Calculated properties

| crystal | symmetry | system | theory | remark | result |
|---|---|---|---|---|---|
| tetragonal Ta3B2 | P4/mbm, No. 127 | (110) in-plane biaxial strain of -3% | DFT-PBEsol | - | atomic volume 11.9 A^3/atom |
| orthorhombic Mn2NiSn3 | Cmmm, No. 65 | - | hybrid DFT (HSE06) | - | lowest optical-branch frequency at the BZ center (negative for an imaginary mode) 49.13 cm⁻¹ |
| fergusonite LaNbO4 | C2/c | - | HISS | - | average electron effective mass 1.04 m_0 |
| tetragonal Cs2HfBr5I | I4mm, No. 107 | - | M11 | - | calculated smallest direct gap 8.732 eV; median optical transition energy 14.49 eV |
| tetragonal PdCu2Ag | P4/mmm, No. 123 | - | DFT (r2SCAN) | without LO-TO splitting | highest Γ-point phonon frequency 219 cm⁻¹ |
| monoclinic Zr2CoNiSi2 | C2/m, No. 12 | - | DFT (r2SCAN) | - | bulk modulus 180 GPa |
| rhombohedral C12H12CrO6 | R3, No. 146 | at a pressure of 0.5 GPa | rVV10 | - | lowest optical-branch frequency at the BZ center (negative for an imaginary mode) 81.18 cm⁻¹ |
| rhombohedral Sb4MnSe8 | R-3m, No. 166 | - | hybrid DFT (HSE06) | doubtful: the run may have ended in a false, metastable or unconverged electronic or spin state | magnetic moment 0.32 μB per atom |
| Fe2Co3MnNi2 | Cmmm | - | DFT (LDA) | not the ground state; doubtful; without LO-TO splitting | highest Γ-point phonon frequency 304 cm⁻¹ |
| tetragonal RhPt5Ni4 | P4/mmm, No. 123 | - | MACE-MPA-0 (machine-learned potential) | - | lowest optical-branch frequency at the BZ center (negative for an imaginary mode) 45.29 cm⁻¹ |
| monoclinic C3H5AuIN | P21/m, No. 11 | - | rVV10 | - | formation enthalpy -0.11 eV atom⁻¹ |
| Pb3CdSe4 | I4/mmm | - | SG4 | - | formation enthalpy -0.48 eV atom⁻¹ |